According to SevenNet-l3i5 (machine-learned potential), Hf3Ge2SiN8 (C2/m) has a formation enthalpy of -0.8 eV atom⁻¹.
At the PBE level, a neutral Si vacancy (site 4 of 10) in GeSi5 (P3m1) (48-atom cell, Si-rich) shows a formation energy E_f of 2.8 eV.
According to LDA, the (001) facet of indium(I) iodide (Cmcm, #63) (slab thickness = 9.3 Å) has an electron affinity (EA) of 3.7 eV.
According to rev-vdW-DF2, a V_Se^× center (site 4 of 4) in WSSe (Pm, #6) (relative to the pure elements, supercell of 24 atoms) has a formation energy E_f of 2.7 eV.
At the PBE level, the (100) facet of C16 Al2Cu (slab thickness = 6.1 Å) (remark: doubtful) shows a near-Fermi-level density of states (DOS, window half-width ≈ 0.2 eV) of 0.421 states/eV per atom.
At the HSE06 level, the (11-20) surface of SnSi3 (P3m1) (8.0 Å film, hydrogen-capped) shows an IP of 5.1 eV.
At the HSE06@PBE level, Mg substituting for In in a sheet of InGaSSe (1 in 9) shows a computed largest Eg near the Fermi energy of 1.052 eV, a computed energy of the lowest unoccupied state relative to the highest occupied state of 1.034 eV and a largest atomic spin magnetic moment of 0.149 μB.
At the RPBE level, fluorite-type lanthanum dihydride (Fm-3m, #225) shows a near-Fermi-level density of states (DOS, window half-width ≈ 0.2 eV) of 0.314 states/eV per atom and a Fermi-surface average of vF of 5.129 10⁵ m/s.